{"compound": "Cu2ZnPbSe4", "space_group": "I-4, tetragonal", "method": "GGA-PBEsol", "V/N [Å^3/atom]": 23.4}
{"compound": "Ga4BAs5", "space_group": "I-4m2, tetragonal", "system": "uniaxial ε_[100] = +2%, ε⊥ = 0", "method": "r²SCAN+D4", "total energy per atom referenced to zero strain [meV per atom]": 4.030, "axial stress under uniaxial loading (tensile positive) [GPa]": 3.075}
{"compound": "WHfSe3Te", "space_group": "P3m1, trigonal", "method": "HSE06 hybrid DFT", "remark": "doubtful: it includes the strain energy of another functional's geometry", "E_form [eV/atom]": -0.70}
{"compound": "Y3Au2Ga", "space_group": "P4/mmm", "method": "r²SCAN+SOC", "DOS within ~0.2 eV of EF [states/eV per atom]": 0.524}
{"compound": "CsYS2", "space_group": "R-3m, rhombohedral", "method": "GGA-PBEsol", "calculated Eg (direct) [eV]": 2.531}
{"compound": "bromine monochloride (BrCl)", "space_group": "Cm, monoclinic", "method": "AFQMC", "cohesive energy per atom [eV/atom]": 1.391}
{"compound": "Ba3MgO", "space_group": "Pm-3m", "system": "+2% biaxial strain in the (001) plane, other dimensions held", "method": "r2SCAN meta-GGA", "softest optical mode frequency at q = 0 (negative if unstable) [cm^-1]": -49.17}
{"compound": "W3MoGeSi7", "space_group": "P4mm, tetragonal", "method": "HSE06 hybrid DFT", "remark": "doubtful: it includes the strain energy of another functional's geometry", "E_form [eV/atom]": -0.36}
{"compound": "MAX-phase niobium gallium carbide", "system": "under biaxial strain of +2.4% in the (11-20) plane", "method": "HSE06 hybrid DFT", "remark": "without LO-TO splitting", "highest optical phonon frequency at Γ [cm^-1]": 665}
{"compound": "CSi3", "space_group": "P-6m2, hexagonal", "system": "+2.25% biaxial (0001) strain at constant perpendicular cell length", "method": "r2SCAN meta-GGA", "DOS within ~0.2 eV of EF [states/eV per atom]": 0.110, "total energy per atom referenced to zero strain [meV per atom]": 12.74, "average in-plane stress (tensile positive) [GPa]": 5.962}
{"compound": "CaZn4S5", "space_group": "I-4m2, tetragonal", "method": "r2SCAN meta-GGA", "total (electronic + ionic) dielectric constant": 8.8}
{"compound": "tungsten (W)", "space_group": "Pm-3n, cubic", "system": "uniaxial ε_[110] = +1%, ε⊥ = 0", "method": "HSE06 hybrid DFT", "DOS within ~0.2 eV of EF [states/eV per atom]": 0.261, "total energy per atom referenced to zero strain [meV per atom]": 2.441, "axial stress under uniaxial loading (tensile positive) [GPa]": 4.916}
{"compound": "Hf2RuSi2", "space_group": "Immm, orthorhombic", "method": "GGA-PBEsol", "E_form [eV/atom]": -0.91}
{"compound": "SnGeSi4", "space_group": "P3m1, trigonal", "system": "+1.6% [0001] uniaxial strain", "method": "GGA-PBEsol", "softest optical mode frequency at q = 0 (negative if unstable) [cm^-1]": 39.14}
{"compound": "MgZn3Se2STe", "space_group": "Pm, monoclinic", "method": "rMS-RPBEl", "energy of mixing ΔE_mix (reference states: MgZn3Se3Te and MgZn3S3Te, both in space group Amm2) [meV per atom]": 8.927}
{"compound": "CrMo2Pt6Zn3", "space_group": "Cmmm, orthorhombic", "method": "SevenNet-l3i5 (machine-learned potential)", "remark": "not the ground state", "V/N [Å^3/atom]": 14.9}